{"compound": "amorphous Si3N4 film surface with NH2 and NH site densities of 4.3 and 4.3 nm⁻², respectively", "system": "reaction [C5H9O2]* + HfCp(NMe2)3 → NMe2* + [C5H9O2]Hf(C5H5)(NMe2)2 (HfCp(NMe2)3 = (cyclopentadienyl)tris(dimethylamido)hafnium) at a full inhibitor layer of pivalic acid (bound by tBuCOOH + NH2* → C5H9O2* + NH3; 3.4 per nm²), less one molecule per cell,, A = 1.16 nm² per cell", "method": "HSE06-D3(BJ)//r²SCAN+rVV10", "remark": "not checked against measurements; from a constrained structure, not a true saddle; its edge-sharing tetrahedra may be unusually reactive; one patch of a glass that a learned potential made; the slab has a lower form", "energy of the transition state with respect to the separated reactants [eV]": 3.83, "ΔE‡ (from the adsorbed state) [eV]": 4.70}
{"compound": "a-SiO2 slab with 4.1 surface OH per nm²", "system": "reaction [C2H3O2]* + Ru(tmm)(CO)3 → [C2H3O2]Ru(tmm)(CO)2* + CO (Ru(tmm)(CO)3 = tricarbonyl(trimethylenemethane)ruthenium) at a full inhibitor layer of acetic acid (bound by AcOH + OH* → C2H3O2* + H2O; 3.4 per nm²), less one molecule per cell,, A = 1.45 nm² per cell", "method": "rev-vdW-DF2//r²SCAN+rVV10", "remark": "not checked against measurements; an unconfirmed saddle; one patch of a glass that a learned potential made; the slab has a lower form", "energy of the transition state with respect to the separated reactants [eV]": 1.33, "ΔE‡ (from the adsorbed state) [eV]": 1.86}
{"compound": "a-HfO2 slab with 6.7 surface OH per nm²", "system": "reaction O-H* + HfCp(NMe2)3 → O-Hf(C5H5)(NMe2)2* + HNMe2 (HfCp(NMe2)3 = (cyclopentadienyl)tris(dimethylamido)hafnium) at a full inhibitor layer of pivalic acid (bound by tBuCOOH + OH* → C5H9O2* + H2O; 3.3 per nm²), less one molecule per cell,, A = 1.19 nm² per cell", "method": "ωB97M-V//r²SCAN+rVV10", "remark": "not checked against measurements; one patch of a glass that a learned potential made", "energy of the transition state with respect to the separated reactants [eV]": 0.92, "ΔE‡ (from the adsorbed state) [eV]": 2.19, "E_TS(inhibited) − E_TS(uninhibited), each at its best site [eV]": 2.73, "E(adsorbed products) − E(separated reactants) [eV]": -0.42, "reaction energy including product desorption, relative to the separated reactants [eV]": -0.55}
{"compound": "clean Mo(110)", "system": "reaction Mo(NMe2)4 → C8H23MoN4* + H* (by C-H scission; Mo(NMe2)4 = tetrakis(dimethylamido)molybdenum) at a full inhibitor layer of butanethiol (bound by BuSH → C4H9S* + ½ H2; 5.9 per nm²), A = 1.54 nm² per cell", "method": "r²SCAN+rVV10", "remark": "not checked against measurements; a structure isn't fully relaxed; from a constrained structure, not a true saddle; its electronic state is in doubt; the inhibitors move aside, over an unknown barrier", "energy of the transition state with respect to the separated reactants [eV]": 6.23, "ΔE‡ (from the adsorbed state) [eV]": 6.68, "E_TS(inhibited) − E_TS(uninhibited), each at its best site [eV]": 10.18}
{"compound": "clean W(110)", "system": "reaction Mo(CO)6 → Mo(CO)5* + CO* at a full inhibitor layer of acetylacetone (enol) (bound by Hacac → C5H7O2* + ½ H2; 2.7 per nm²), less one molecule per cell,, A = 1.48 nm² per cell", "method": "optB88-vdW//r²SCAN+rVV10", "remark": "not checked against measurements", "energy of the transition state with respect to the separated reactants [eV]": -4.05, "ΔE‡ (from the adsorbed state) [eV]": 0.43, "E_TS(inhibited) − E_TS(uninhibited), each at its best site [eV]": 0.45, "E(adsorbed products) − E(separated reactants) [eV]": -4.07}
{"compound": "a-Al2O3 slab with 7.2 surface OH per nm²", "system": "reaction O-H* + MoCl5 → O-MoCl4* + HCl at a full inhibitor layer of (dimethylamino)dimethyl(octyl)silane (bound by SiMe2(nOct)(NMe2) + H* → SiC10H23* + C2H7N; 2.7 per nm²), less one molecule per cell,, A = 1.11 nm² per cell", "method": "r²SCAN+rVV10", "remark": "not checked against measurements; energies may be too low, as the slab itself rearranged; one patch of a glass that a learned potential made; the slab has a lower form", "energy of the transition state with respect to the separated reactants [eV]": -0.10, "ΔE‡ (from the adsorbed state) [eV]": 0.77, "E_TS(inhibited) − E_TS(uninhibited), each at its best site [eV]": 1.22, "E(adsorbed products) − E(separated reactants) [eV]": -0.69, "reaction energy including product desorption, relative to the separated reactants [eV]": -0.88}
{"compound": "clean Cu(111)", "system": "reaction [C6H3N3]H* + RuO4 → [C6H3N3]ORuO2(OH)* at a full inhibitor layer of benzotriazole (bound by benzotriazole → C6H4N3* + ½ H2; 4.7 per nm²), A = 1.48 nm² per cell", "method": "rev-vdW-DF2//r²SCAN+rVV10", "remark": "not checked against measurements; from a constrained structure, not a true saddle", "energy of the transition state with respect to the separated reactants [eV]": 0.18}
{"compound": "a-Ta2O5 slab with 4.7 surface OH per nm²", "system": "reaction O-H* + Ru(EtCp)2 → O-Ru(EtCp)* + EtCpH (Ru(EtCp)2 = bis(ethylcyclopentadienyl)ruthenium) at a full inhibitor layer of (dimethylamino)trimethylsilane (bound by SiMe3(NMe2) + H* → SiC3H9* + C2H7N; 3.9 per nm²), less one molecule per cell,, A = 1.27 nm² per cell", "method": "ωB97M-V//r²SCAN+rVV10", "remark": "not checked against measurements; one patch of a glass that a learned potential made; the slab has a lower form", "energy of the transition state with respect to the separated reactants [eV]": 1.90, "E_TS(inhibited) − E_TS(uninhibited), each at its best site [eV]": 1.65, "E(adsorbed products) − E(separated reactants) [eV]": 1.23, "reaction energy including product desorption, relative to the separated reactants [eV]": 2.06}
{"compound": "bare TiN(100) surface", "system": "reaction [C2H3O2]* + Ru(PhEt)(Et-chd) → [C2H3O2]Ru(PhEt)* + Et-chd (Ru(PhEt)(Et-chd) = (1-ethyl-1,4-cyclohexadiene)(ethylbenzene)ruthenium) at a full inhibitor layer of acetic acid (bound by AcOH → C2H3O2* + ½ H2; 5.6 per nm²), A = 1.78 nm² per cell", "method": "optB88-vdW//r²SCAN+rVV10", "remark": "not checked against measurements; from a constrained structure, not a true saddle", "energy of the transition state with respect to the separated reactants [eV]": 4.38}
{"compound": "a-SiO2 (1 OH per 6 Si, Si36O75H6 supercell)", "system": "reaction Si-OH + NH3 → Si-NH2 + H2O of one molecule with one Si-OH bond, at a representative 1.61 Å Si–O bond, with the attacked Si coordinated by 4 O, and the leaving O by 1 H and 1 Si at 119° to that bond", "method": "rev-vdW-DF2 on r²SCAN+rVV10 geometries", "remark": "barely checked against measurements; the glass is a bond-switching model; probably about 0.2 eV too low, to judge by coupled cluster on molecules", "E(TS) − E(free molecule) − E(empty glass) [eV]": 1.18, "barrier to reaction from the molecule's energetically most favourable state beside the bond [eV]": 1.66}
{"compound": "clean Ru(0001)", "system": "reaction [CH3O3S]* + Ru(tmm)(CO)3 → [CH3O3S]Ru(tmm)(CO)2* + CO (Ru(tmm)(CO)3 = tricarbonyl(trimethylenemethane)ruthenium) at a full inhibitor layer of methanesulfonic acid (bound by MeSO3H → CH3SO3* + ½ H2; 5.7 per nm²), less one molecule per cell,, A = 1.57 nm² per cell", "method": "r²SCAN+rVV10", "remark": "not checked against measurements", "energy of the transition state with respect to the separated reactants [eV]": 0.90, "ΔE‡ (from the adsorbed state) [eV]": 1.56, "E(adsorbed products) − E(separated reactants) [eV]": 0.34, "reaction energy including product desorption, relative to the separated reactants [eV]": 0.74}
{"compound": "hydrogenated amorphous silicon carbonitride (SiCN:H) with 21% H (modelled as Si46N32C26H28)", "system": "reaction Si-N + NH3 → Si-NH2 + H-N of one molecule with one Si-N bond, at one 1.86 Å bond picked as typical, with the attacked Si bonded to 2 N and 2 C, and the leaving N to 3 Si at angles of 117° and 128° to the bond", "method": "rev-vdW-DF2 on r²SCAN+rVV10 geometries", "remark": "barely checked against measurements; the glass is a bond-switching model; this glass's gap and easiest reactions may be those of defects; probably about 0.2 eV too low, to judge by coupled cluster on molecules; a higher saddle may lie on the way; counted from a lower form of the glass", "E(TS) − E(free molecule) − E(empty glass) [eV]": 2.58}
{"compound": "a-TiO2 slab with 4.1 surface OH per nm²", "system": "reaction O-H* + Ti(NMe2)4 → O-Ti(NMe2)3* + HNMe2 (Ti(NMe2)4 = tetrakis(dimethylamido)titanium) at a full inhibitor layer of aniline (bound by aniline + OH* → C6H6N* + H2O; 2.7 per nm²), less one molecule per cell,, A = 1.46 nm² per cell", "method": "r²SCAN+rVV10", "remark": "not checked against measurements; one patch of a glass that a learned potential made", "energy of the transition state with respect to the separated reactants [eV]": -0.85, "ΔE‡ (from the adsorbed state) [eV]": 0.70, "E(adsorbed products) − E(separated reactants) [eV]": -2.60, "reaction energy including product desorption, relative to the separated reactants [eV]": -2.14}
{"compound": "dimerized Si(100)-(2×1) surface saturated with one H atom per dimer atom", "system": "reaction Si-H* + Mo(PhEt)2 → Si-Mo(PhEt)(PhEt·H)* (Mo(PhEt)2 = bis(ethylbenzene)molybdenum), A = 1.18 nm² per cell", "method": "rev-vdW-DF2//r²SCAN+rVV10", "remark": "r2SCAN+rVV10 missed its lab check on barriers; a lower path may exist; a structure isn't fully relaxed; crowded by its periodic images; the saddle may be that of another motion", "energy of the transition state with respect to the separated reactants [eV]": 0.69}
{"compound": "amorphous Si40O70 (SiOₓ, x = 1.75)", "system": "reaction Si-O + NH3 → Si-NH2 + H-O of one molecule with one Si-O bond, one representative reaction site, 1.63 Å bond, target Si linked to 3 O and 1 Si, leaving-group O linked to 2 Si at 144° to that bond", "method": "r²SCAN+rVV10", "remark": "barely checked against measurements; the glass is a bond-switching model; probably about 0.2 eV too low, to judge by coupled cluster on molecules", "E(TS) − E(free molecule) − E(empty glass) [eV]": 2.06, "barrier to reaction from the molecule's energetically most favourable state beside the bond [eV]": 2.62}
{"compound": "amorphous SiCN:H with a hydrogen content of 39 at.% (simulation cell Si36N22C28H54)", "system": "reaction Si-C + HF → Si-F + H-C of one molecule with one Si-C bond, minimum over the sampled bonds of this type", "method": "r²SCAN on r²SCAN+rVV10 geometries", "remark": "barely checked against measurements; the glass is a bond-switching model; probably about 0.2 eV too low, to judge by coupled cluster on molecules", "E(TS) − E(free molecule) − E(empty glass) [eV]": 0.31}